Computed values

Crystal; Symmetry; System; Method; Remark; Substitution energy E_sub [eV]
InGa₅Sb₆; R3; As_{Sb} (site 4 of 4), 1 in 24; LDA; doubtful: it includes the strain energy of another functional's geometry; -0.1
Ge₂BiSb₃Te₈; Cm; Sn_{Sb} (site 2 of 3), 1 in 9; HSE06; doubtful: it includes the strain energy of another functional's geometry; -0.2
TaPO₅; P4/nmm; As_{P}, 1 in 8; PBEsol; -; 4.2
Sr₂CaO₃; P3̄m1; Ba_{Sr}, 1 in 8; LDA; doubtful: it includes the strain energy of another functional's geometry; 0.8
YRhGa; Pnma; Zn_{Ga}, 1 in 8; PBEsol; -; 0.7
Co₂₁Ga₂B₆; Fm3̄m; C_{B}, 1 in 6; PBEsol; -; 0.9
Ir₃Si; I4/mcm; Ta_{Ir} (13-fold site), 1 in 24; MACE-MPA-0 (machine-learned potential); -; -1.0
ferroelectric LiNbO3; R3c; Te substituting for Li, 1 in 8; TM; doubtful: it includes the strain energy of another functional's geometry; 7.9
Zn₃In₂Ge₃N₈; Pm; O_{N} (site 2 of 8), 1 in 16; SevenNet-0+D3(BJ) (machine-learned potential); -; -1.6
HfCl₂Br₂; P2/c; Bi_{Hf}, 1 in 6; rVV10; doubtful; 5.2
δ-Al₃Ni₂; P3̄m1; Zn_{Ni}, 1 in 12; OFR2; doubtful: it includes the strain energy of another functional's geometry; 1.3
Y₃Ag₃SnSe₈; R3̄m; Pb_{Ag}, 1 in 6; r²SCAN; -; -0.9